DFT results

Task: estimate the HISS result for an O vacancy near the interface of amorphous SiO2 on β-Ga2O3(-201) (1.7 Å into the β-Ga2O3 from interface 1, at a site bonded to 3 Ga) (remark: one site in one model; a metastable level in HSE06; the same calculation in HSE06 missed its lab check).
Answer: (+1/0) trap energy level above the β-Ga2O3 valence band (ET − EV) 3.70 eV

Task: estimate the r2SCAN meta-GGA result for the H-decorated V_O near the interface between amorphous Al2O3 and the (-201) face of β-Ga2O3 (6.0 Å into β-Ga2O3 from interface 1) (remark: one site in one model; the passivant doesn't stay bonded at the defect; its depth differs with its charge; the same calculation in HSE06 missed its lab check).
Answer: (+3/+1) trap energy level above the β-Ga2O3 valence band (ET − EV) 1.57 eV